{"formula": "Mn3Si2F6", "sg": "#166", "xc": "r²SCAN+U", "net spin moment [μ_B/atom]": 0.0}
{"formula": "RbCaLuSe3", "sg": "P21/m", "xc": "r²SCAN+rVV10", "net spin moment [μ_B/atom]": 0.0}
{"formula": "NpIr2Si2", "sg": "#139", "xc": "GGA-PBE", "net spin moment [μ_B/atom]": 0.0}
{"formula": "GdBi2O4(IO3)", "sg": "#8", "xc": "r²SCAN+rVV10", "net spin moment [μ_B/atom]": 0.0}